| Compound | Case | Functional | Remark | Long-range diffusion barrier relative to the most stable site, q = +1 [eV] |
|---|---|---|---|---|
| hydrogen interstitial defect in a-In-Ga-O, In/Ga = 2/1 | 180-atom cell, configuration 3 | DFT (r2SCAN) | a learned potential made the glass; the activation energy is too high, to judge by measurements | 1.33 |
| hydrogen interstitial defect in a-In-Ti-O, In/Ti = 5/1 | 155-atom cell, configuration 2 | hybrid DFT (HSE06) | a learned potential made the glass; the activation energy is too high, to judge by measurements on In-Ga-Zn oxides | 1.55 |